Calculations on MoHF4* → MoF4* + H* on Mo(110) with optB88-vdW//rev-vdW-DF2 (remark: this method puts whole depositions too far uphill) yield a ΔEr (each adsorbed species calculated separately) of -0.55 eV. With HSE06 on r²SCAN geometries, we obtain for ZnO (space group P63mc) with 2.08% Ge occupancy of the Zn sites (8.8×10²⁰ Ge atoms per cm³) (periodically repeated neutral dopants, lattice constants fixed at the undoped r2SCAN values, no SOC) (remark: not checked against measurements) a free-electron density normalized to the dopant density (n/N_dop) of 2 and a calculated intrinsic band gap of the host material of 2.513 eV. With r²SCAN+rVV10, we obtain for P42/nmc tetragonal Hf0.5Zr0.5O2, Ca on 3.12% of cation sites, compensating O vacancies on 1.56% of O sites (coherent with the (001) plane of the polar phase at -2% biaxial strain, in its own most stable orientation, one SQS supercell (Zr16Hf15CaO63)) a Bader charge of Ca (average) of 1.58 e, a Bader charge of Hf (average) of 2.73 e, a Bader charge of Zr (average) of 2.69 e and a Bader charge of O (average) of -1.36 e. With rev-vdW-DF2 on r²SCAN+rVV10 geometries, we obtain for the reaction Ti-O + NH3 → Ti-NH2 + H-O of one molecule with one Ti-O bond in a-TiO2 (single typical site: bond length 1.82 Å, Ti under attack with 5 O neighbors, departing O with 2 Ti neighbors and a bond angle of 146°) (remark: barely checked against measurements; a learned potential made the glass; other bonds change too; probably about 0.2 eV too low, to judge by coupled cluster on molecules; the search is unsure in glasses with a metal; the attacked bond doesn't fully break) a transition state energy ETS (referenced to the free gas and pristine glass) of 2.23 eV and a reaction barrier measured from the molecule's most stable state beside the bond of 1.10 eV. Calculations on gaseous OH⁻ (singlet, anion of: hydroxyl radical) with ωB97X-D3(BJ) yield a zero-point vibrational energy of 0.235 eV and a harmonic wavenumber (ωe) of 3790 1/cm. With TASK on r²SCAN geometries, we obtain for SiGe:C (F-43m, [C] = 1.5×10²¹ cm⁻³, 6.25% of the Ge sublattice) (ordered alloy, neutral dopants in a periodic supercell, undoped r2SCAN lattice parameters, without SOC) (remark: not checked against measurements) an Ec(L) − E_CBM in the undoped host of 0.541 eV. Calculations on the gas-phase formation of SiHCl2SiCl3 and SiHCl3 from SiH2Cl2 and Si2Cl6 by silylation with ωB97M-V//ωB97X-D3(BJ) yield an Eckart κ(T) for the highest transition state at T = 100 °C of 1, an Eckart κ(T) for the highest transition state at T = 200 °C of 1, an Eckart κ(T) for the highest transition state at T = 300 °C of 1 and an Eckart κ(T) for the highest transition state at T = 400 °C of 1. Calculations on perovskite SrTiO3 ((111) film clamped to the lattice of SrMoO3, space group Cc, pseudocubic axes a ≤ b ≤ c) with PBEsol on r²SCAN+rVV10 geometries (remark: not checked against measurements; functionals give different space groups) yield an average a-axis dynamical effective charge of oxygen of -3.07 e, a bb component of the Born effective charge tensor averaged over O sites of -3.11 e and an avg. O Born effective charge (BEC, cc component) of -3.12 e.